Computed values

crystal  space group  case  theory  remark  result  measured
SrCaLaBiO$_{6}$  No. 7  -  r2SCAN+rVV10  -  lattice thermal conductivity in its best direction at 300 K by the Boltzmann equation in r2SCAN 2.83 W/(m K)  -
CsHoCdTe3  Cmcm  (041) surface  r2SCAN+rVV10  -  surface energy 0.4 J/m2  -
Ba$_{2}$Ag$_{2}$ThSe$_{5}$  No. 12  -  r2SCAN+rVV10  -  bulk modulus 45 GPa  -
MoRu$_{3}$  No. 187  -  r2SCAN, Reuss's bound at 300 K  -  Reuss bulk modulus at 300 K by r2SCAN 303.8 GPa  -
MnAs2Se4  C2/m  -  r2SCAN+rVV10  -  density 5.21 g/cm³; energy above competing phases 19 meV/atom; cohesive energy 3.26 eV/atom  -
HfZrC  C2/m  -  r2SCAN meta-GGA  -  density 9.27 g/cm³; energy above competing phases 42 meV/atom; cohesive energy 7.30 eV/atom; states at Fermi level 0.58 per eV per atom  -
K$_{2}$SnSe$_{3}$  No. 2  -  r2SCAN+rVV10  -  net moment 0.0 μB/atom  -
body-centered tetragonal In  -  -  r2SCAN meta-GGA  -  resistivity at 300 K of a square wire 8 nm wide in r2SCAN, with any correction for spin-orbit coupling 18.0 μΩ cm; Drude lifetime of the electrons at 300 K in r2SCAN, with any correction for spin-orbit coupling 4.3 fs; phonon-limited resistivity at 77 K by Ziman's formula in r2SCAN, with any correction for spin-orbit coupling 2.43 μΩ cm; plasma energy in r2SCAN, with any correction for spin-orbit coupling 10.62 eV; rise of the phonon-limited resistivity with temperature at 300 K in r2SCAN, with any correction for spin-orbit coupling 0.337 % per K; ratio of the highest to the lowest resistivity by direction in r2SCAN, with any correction for spin-orbit coupling 1.02  -
CaLaZn$_{10}$(11$\bar{2}$3) surface  No. 191  -  r2SCAN meta-GGA  -  surface energy 1.1 J/m2  -
Ti$_{3}$Mn  No. 71  -  r2SCAN+rVV10  -  volume 15 Å³/atom  -
2H-WTe$_{2}$  -  -  r2SCAN+rVV10  -  density 9.46 g/cm³; energy above competing phases 30 meV/atom; cohesive energy 4.55 eV/atom  WTe2 (Pmn21): density 9.43 g/cm³
SmCrB4  Pbam  no spin  r2SCAN meta-GGA  -  energy of formation -0.6 eV/atom  -
Ti$_{6}$CSe$_{2}$(11$\bar{2}$1) surface  No. 189  -  r2SCAN meta-GGA  -  surface energy 1.4 J/m2  -
Ba5In2Sb6  Pbam  -  r2SCAN meta-GGA  -  computed least direct gap 0.22 eV  -
MnGe(P2O7)2  P1  -  r2SCAN+U  -  volume 12 Å³/atom  -
InSn$_{2}$S$_{4}$  No. 166  -  r2SCAN+rVV10  -  volume 23 Å³/atom  -
ZnInGeAs3  I-42d  (110) surface  r2SCAN meta-GGA  -  surface energy 0.6 J/m2  -
Nb$_{2}$GaC MAX phase  -  -  r2SCAN meta-GGA  -  phonon-limited resistivity at 300 K along the best direction in r2SCAN, with any correction for spin-orbit coupling 18.62 μΩ cm  -
Fe$_{2}$SiO$_{4}$ olivine  -  -  r2SCAN+U  -  net moment 0.0 μB/atom  -
Y$_{4}$AgZn$_{3}$  No. 166  -  r2SCAN+rVV10  -  energy of formation -0.4 eV/atom  -
Ba$_{3}$Sc$_{4}$O$_{9}$  No. 166  -  r2SCAN+rVV10  -  energy of formation -3.6 eV/atom  -
Li$_{7}$Mg$_{2}$  No. 164  spin-orbit: if heavy  r2SCAN meta-GGA  -  resistivity at 300 K of a square wire 8 nm wide in r2SCAN, with any correction for spin-orbit coupling 24.8 μΩ cm  -
Gd3CuO6  P-1  temperature: 300  Boltzmann equation in r2SCAN+U  -  mean width of the phonons, as a share of their frequency, in r2SCAN+U at 300 K 2.6 %; share of the lattice thermal conductivity that is tunnelling between modes at 300 K by the Boltzmann equation in r2SCAN+U 13.13 %  -
NbRu  No. 123  -  r2SCAN meta-GGA  -  density 10.21 g/cm³; energy above competing phases 80 meV/atom; cohesive energy 6.59 eV/atom; states at Fermi level 1.12 per eV per atom  -
WSeS  No. 62  -  r2SCAN+rVV10  -  shear modulus 39 GPa; Young's modulus 94 GPa  -
PtTeI$_{2}$  No. 11  -  HSE06 hybrid DFT  without spin-orbit coupling  computed band gap 0.1 eV  -
ThGeSe  No. 139  -  anisotropic Eliashberg theory in PBEsol  -  superconducting temperature by anisotropic Eliashberg theory 1.4 K  -
Zr$_{2}$Ta$_{2}$C$_{3}$  No. 12  spin-orbit: if heavy  Eliashberg theory (on r2SCAN's linear response, with PBEsol's spin-orbit correction)  -  coherence length without defects in r2SCAN, with any correction for spin-orbit coupling 553 nm; product of λ and the phonons' mean square energy in r2SCAN, with any correction for spin-orbit coupling 852 meV²  -
Ca$_{4}$Ta$_{2}$O$_{9}$  No. 14  -  HSE06 hybrid DFT  -  computed band gap 5.6 eV  -
Hf$_{5}$Sn$_{2}$  No. 63  -  r2SCAN+rVV10  -  energy of formation -0.3 eV/atom  -
Aurivillius-phase SrBi2Ta2O9  Cmc21  -  HSE06 hybrid DFT  -  energy of formation -2.4 eV/atom  -
Sc$_{4}$SbTe$_{3}$  No. 139  -  the Boltzmann equation for a metal (r2SCAN, scaled by Ziman's formula, with PBEsol's spin-orbit correction)  -  phonon-limited resistivity at 77 K by Ziman's formula in r2SCAN, with any correction for spin-orbit coupling 7.09 μΩ cm  -